Calculations on the reaction Ru(acac)2(CO)2* → Ru(acac)2(CO)* + CO* on Ru(10-15) precovered with 5.9 CO per nm² (1.69 nm² cell, acac: acetylacetonate) with rev-vdW-DF2 yield a length of the breaking Ru-C bond in the transition state of 2.64 Å, a TS imaginary mode frequency with a frozen slab (absolute value) of 46 cm-1, a transition-state net Bader charge of the adsorbate of -0.37 e and a ZPVE correction to the forward barrier height of -0.01 eV.

Calculations on V interstitial in a-TiB$_2$ (geometry-optimized from the largest cavities, site average) with DFT (r2SCAN) (remark: a learned potential made the glass) yield a net Bader charge on V at the saddle point of the lowest-barrier jump of 0.90 e, a Bader volume of V at the saddle point of the lowest-barrier hop of 10.9 Å³, a magnetic moment of V at the saddle point of the jump with the lowest migration barrier of 0.9 μB and a nearest-neighbor distance of V at the saddle point of the lowest-barrier hop of 2.11 Å.

Calculations on a 4-atom Ag cluster on β-Si$_3$N$_4$(10$\bar{1}$0) with 4.5 NH$_2$ and 4.5 NH per nm² (without surface reaction) with rev-vdW-DF2 (remark: the same calculation in r2SCAN+rVV10 missed its lab check) yield an E(heaped or upright) − E(flat-lying) of 0.42 eV.

With DFT (PBEsol), we obtain for polar orthorhombic (Pca21) HfO2 with Ce on 12.5% of the cation sites ((001) film at 0% biaxial strain, one quasi-random Hf28Ce4O64 cell, uniform polarization reversal with the polar and spacer layers swapping roles) (remark: the same calculation in r2SCAN+rVV10 missed its lab check; real films switch at far lower fields) an E$_c$,int from the path's maximum slope, forward direction of 13.2 MV/cm and an E$_c$,int from the path's maximum slope, backward direction of 12.3 MV/cm.

Calculations on the ligand transfer F* + SiHCl(CH3)2 → Cl* + SiHF(CH3)2, which hands Cl to a top Y atom (originally bonded to 3 O and 3 F) on F-terminated bixbyite Y$_2$O$_3$(111) (3.1 F nm⁻²) (lateral cell area of 1.94 nm²) with ωB97M-V//r2SCAN+rVV10 (remark: r2SCAN+rVV10 missed its lab check on barriers; the reagent may bind far more strongly at the surface's O) yield a forward activation barrier starting from the adsorbed reactant of 1.07 eV and an overall activation energy with desorption included, taken as the largest climb from any state to a later one of 1.07 eV.

With LAK on r2SCAN geometries, we obtain for an O atom (bonded to 3 In and 1 Zn at 1.95 to 2.44 Å) in amorphous mixed oxide of indium, gallium and zinc in the atomic proportions 5:1:6 (non-defective cell, melt-quench realization 7) (remark: such values missed their lab check; a learned potential made the glass) a NQCC C_Q for ¹⁷O of 3.75 MHz.

Calculations on the elementary reaction SiH$_3$N(CH$_3$)$_2$* → SiH$_2$N(CH$_3$)$_2$* + H* on the Si-terminated (111) surface of C54-phase TiSi$_2$ at a preadsorbed Cl coverage of 10.3 nm⁻² (simulation cell of 1.36 nm² in the surface plane) with harmonic transition-state theory on optB88-vdW//rev-vdW-DF2 (remark: the same calculation in rev-vdW-DF2 missed its lab check on clean surfaces' barriers; the layer has a lower arrangement that the search missed; the surface itself rearranges; counts from the reactant's rearranged layer; the top may be too high, as its layer is in a higher form than the reactant's; may include a further rebuilding of the surface; may be too fast, as any rise to the separated fragments isn't counted) yield a log₁₀ of the reaction probability per gas-surface collision at 300 °C, without blocking by the layer of -14.2.

With harmonic transition-state theory on r2SCAN+rVV10//rev-vdW-DF2, we obtain for SiH$_3$Cl* dissociation to SiH$_2$Cl* and H* on the Ni/Si-terminated NiSi(111) surface at a preadsorbed CH$_2$CHCH$_2$ coverage of 1.7 nm⁻² (simulation cell of 1.16 nm² in the surface plane) (remark: the same calculation in rev-vdW-DF2 missed its lab check on clean surfaces' barriers; the barrier may be too low, as DFT didn't follow the whole path) a log10 of the forward rate coefficient in s⁻¹ at 200 °C of 13.0, a log10 of the forward rate coefficient in s⁻¹ at 300 °C of 13.1, a log10 of the forward rate coefficient in s⁻¹ at 400 °C of 13.1, a common logarithm of the rate constant of the back reaction in s⁻¹ per site, at 300 °C and unit coverages of 2.4 and a log₁₀ of the reaction probability per gas-surface collision at 300 °C, without blocking by the layer of 0.0.

Calculations on an uncharged 180° domain wall in an SnS-type monolayer of Ge2SSe (Ge and S above, Ge and Se below) (wall seeded between two rows, two walls per 6 cells) with DFT (PBEsol) (remark: not checked against measurements; the wall may be at a saddle, and functionals differ widely) yield a domain wall energy (negative if stripe domains are favored) of 43.23 meV/Å and a ratio of the peak polar displacement between domain walls to that of the monodomain layer of 0.83.

Calculations on ClO⁻ oxidation of the germanium–hydrogen bond of GeH$_3$-H in aqueous medium (3 additional explicit water molecules, 1 M etchant, single-step oxidation) with ωB97M-V/C-PCM//B3LYP-D4 (remark: this method missed its lab check; B3LYP-D4 and ωB97M-V disagree, so the saddle may be misplaced; only the oxidant's O transfer was searched, and its Cl transfer may be much faster; ωB97M-V's barriers for Ge and SiGe are far above those from measured etch rates) yield a Gibbs free energy barrier at 25 °C (largest rise from the reactants or any preceding minimum) of 131.9 kJ mol⁻¹ and a log₁₀(k$_{TST}$/s⁻¹) per bond (25 °C, [etchant] = 1 M) of -10.3.

With DFT (r2SCAN), we obtain for substitutional Al at the Hf site in an amorphous HfO$_2$ stack between TiN(001) electrodes (site with 1 N and 5 O bonds, a-HfO$_2$, 3.2 Å from the electrode's outermost atomic layer at interface 1, 8.6×10¹³ cm⁻²) (remark: one site in one model; the defect moves or rebonds away from this site) a number of electrons the electrode gains from the defect, from Bader analysis of -0.48, a d(Al–O), shortest bond of the Al atom of 1.760 Å and a QTAIM atomic charge of Al of 2.58 e.

With optB88-vdW//rev-vdW-DF2, we obtain for the reaction CH3CH(CH3)NCHCH3* → CH3CH(CH3)NCCH3* + H* on Al-terminated NiAl(100) (remark: the same calculation in rev-vdW-DF2 missed its lab check) a forward activation barrier from the adsorbed reactant of 0.49 eV and an E$_{TS}$ relative to the gas-phase reactant of -2.05 eV.

With PBEsol ΔSCF on r2SCAN geometries, we obtain for a substitutional manganese impurity in diamond (C) (charge -1, atom: C with 3 C at 1.51 Å and 1 Mn at 1.74 Å, 1.7 Å from the defect) (remark: such values missed their lab check; one k-point can split like atoms by about 0.3 eV) a C 1s XPS chemical shift relative to the defect-free host of -2.73 eV.

With r2SCAN with a full core hole, we obtain for an O atom (neighbours Ga at 1.86 Å (which has 4 O), Zn at 2.00 Å (4 O), Zn at 2.01 Å (4 O), Zn at 2.16 Å (4 O)) in amorphous Ga-Zn oxide (Ga:Zn = 1:5) (defect-free, quenched sample 3, 1 eV broadening, energy scale calibrated to ZnO's measured peak) (remark: such values missed their lab check; a learned potential made the glass) an oxygen K-edge photoabsorption onset (defined by σ reaching 0.25 Mb) of 532.03 eV, a center of gravity of the O K-edge absorption from 528 to 548 eV of 538.67 eV, an O K-edge XAS peak position (1st of 3 peaks) of 533.7 eV, an E$_{peak}$ (O K-edge XAS, 2nd of 3 peaks) of 537.4 eV and an energy of the 3rd of 3 peaks in the O K-edge XAS spectrum of 542.9 eV.

With r2SCAN ΔSCF on r2SCAN+rVV10 geometries, we obtain for an O atom (bonded to C and Hf; one of 2 alike) of intact adsorbed Hf(OtBu)4 on hydroxylated ($\bar{1}$11) surface of monoclinic HfO$_2$ with 2.3 terminal and 2.3 bridging OH groups per nm² (adsorption density 0.57 nm⁻²) (remark: not checked against measurements) a core-level O 1s binding-energy shift (relative to O bonded to C and Hf in gaseous Hf(OtBu)4) of -0.75 eV, an initial-state part of the O 1s shift (relative to O bonded to C and Hf in gaseous Hf(OtBu)4) of 0.24 eV and a final-state (screening) part of the O 1s shift (relative to O bonded to C and Hf in gaseous Hf(OtBu)4) of -0.99 eV.

Calculations on S on Ge's site next to Si on Ge's site in diamond-cubic Ge (Fd-3m) (at the measured lattice, charge +1, spin 1/2, about Cs symmetry, nucleus: S with 1 Si at 2.26 Å and 2 Ge at 2.45 Å, part of the defect, 2.97 Å from the atom with the most spin) with PBEsol on HSE06 geometries (remark: the isotropic part lacks core polarization) yield a ³³S Fermi contact hyperfine coupling of 172 MHz and an anisotropic ³³S hyperfine parameter b (A∥ = a + 2b) of 4.34 MHz.